scalar-relativistic ωB97M-V run on isolated neutral Al–Tc atom pair, lowest-lying state found, measured from the free-atom dissociation limit (remark: not checked against measurements) finished: interaction energy at a separation of 1.1 Å = 62.19 eV, interaction energy at a separation of 1.2 Å = 39.79 eV, interaction energy at a separation of 1.3 Å = 25.28 eV, interaction energy at a separation of 1.4 Å = 15.85 eV, interaction energy at a separation of 1.5 Å = 9.424 eV, interaction energy at a separation of 1.6 Å = 5.212 eV
PBEsol ΔSCF on r2SCAN+rVV10 geometries run on (101) surface of α-cristobalite SiO2 with a single-silanol density of 4.9 nm⁻², C atom (in C9H23HfN2O; bonded to H, O and 2 C) of the adsorbed product of the step O-Hf(NEtMe)3* + iPrOH → O-Hf(NEtMe)2(OiPr)* + HNEtMe (earlier: Hf(NEtMe)4 binds at O-H and loses NEtMe as HNEtMe), adsorbate coverage of 0.61 per nm² (remark: its lab check passed, but had no case like this; the product may have lower forms) finished: EB(C 1s) (adsorbate-free surface E_vac = 0, calibrated to one experimental line) = 291.75 eV